Within r2SCAN+U, Mg₂NiSbO₆ (space group #11) is found to have a mean Bader charge (Mg) of 1.77 e, a mean Bader charge (Ni) of 1.48 e, a mean Bader charge (Sb) of 3.05 e and a mean Bader charge (O) of -1.34 e. FrSc₅Se₈ (space group #12) was studied in r2SCAN+rVV10, where its mean Bader charge (Fr) equals 0.83 e, its mean Bader charge (Sc) equals 1.80 e and its mean Bader charge (Se) equals -1.23 e. Within r2SCAN+U+rVV10, BaHgMnCl₄ (space group #11) is found to have a mean Bader charge (Ba) of 1.61 e, a mean Bader charge (Hg) of 0.02 e, a mean Bader charge (Mn) of 1.37 e and a mean Bader charge (Cl) of -0.75 e. Within DFT-r2SCAN, CaLaPdPt (space group #38) is found to have a mean Bader charge (Ca) of 1.37 e, a mean Bader charge (La) of 1.45 e, a mean Bader charge (Pd) of -1.25 e and a mean Bader charge (Pt) of -1.57 e. RbPtPaTe₃ (space group #63) was studied in r2SCAN+rVV10, where its mean Bader charge (Rb) equals 0.78 e, its mean Bader charge (Pt) equals -0.73 e, its mean Bader charge (Pa) equals 1.86 e and its mean Bader charge (Te) equals -0.64 e. Within r2SCAN+rVV10, Ag₂Br₁₃ (space group #2) is found to have a mean Bader charge (Ag) of 0.65 e and a mean Bader charge (Br) of -0.10 e. Within DFT-r2SCAN, Ag3(PO4)2 (space group P1) is found to have a mean Bader charge (Ag) of 1.07 e, a mean Bader charge (P) of 3.83 e and a mean Bader charge (O) of -1.36 e. Within DFT-r2SCAN, Mg₅Au₃In (space group #193) is found to have a mean Bader charge (Mg) of 1.56 e, a mean Bader charge (Au) of -2.56 e and a mean Bader charge (In) of -0.10 e.